crystal, system, functional, remark, IR intensity per cell with the field normal to the surface [km/mol]
(101) surface of α-cristobalite SiO₂ with 4.9 Q³ silanols/nm², "band of the Si-O stretch of O bonded to Si and Zr (one mode per cell) at the reacting site before the step Zr-O-H* + HfCl4 → Zr-O-HfCl3* + HCl (earlier: ZrCl4 binds at O-H and loses Cl as HCl, then H2O replaces the grafted group's Cl with OH, releasing HCl (three times)), 1.6 nm² cell", r2SCAN+rVV10, not checked against measurements, 580